Formula  Space group  System  Method  Remark  Result
HgZnS2  Pmn21, orthorhombic  (010) face, 8.0-Å-thick slab  r2SCAN meta-GGA  -  E_surf 0.28 J/m²
CoSeBr  C2/m, monoclinic  2D form, thickness of 4 layers  DFT-LDA  -  theoretical band gap 0.30 eV
Ge5Si7  P2, monoclinic  neutral Ge self-interstitial, supercell size: 48 atoms, chemical potential limit: Ge-rich  r2SCAN+rVV10  doubtful: it includes the strain energy of another functional's geometry  E_form 4.34 eV
Cs4Cu2SbBi  Amm2  neutral Sb-on-Bi antisite, 32-atom cell  r2SCAN meta-GGA  -  average outward relaxation of the first-neighbor shell around the defect -0.077 Å; greatest distance moved by any host atom 0.080 Å
PdNi3In6  P3m1, trigonal  (11-20) face, 8.8-Å-thick slab  SevenNet-0 (machine-learned potential)  -  E_surf 0.60 J/m²
VMoO5  Cm, monoclinic  (010) face, 3.7-Å-thick slab  BLYP  doubtful: it includes the strain energy of another functional's geometry  E_surf 0.01 J/m²
Zn2HfO4  Imma  neutral Hf vacancy, 28-atom cell, from the pure elements  DFT (PBEsol)  -  E_form 15.03 eV
α-ZrNCl  Pmmn  sheet, 2 layers  r2SCAN+D3(BJ)  -  energy of cleavage 0.25 J/m²